Hg₂CdS₃ (3 3 -1) surface [Cc, No. 9], outermost layer Hg₂CdS₃, subsurface Hg₂CdS₃, from the bulk band edges by r2SCAN+rVV10 -> conduction band minimum below the vacuum level 5.64 eV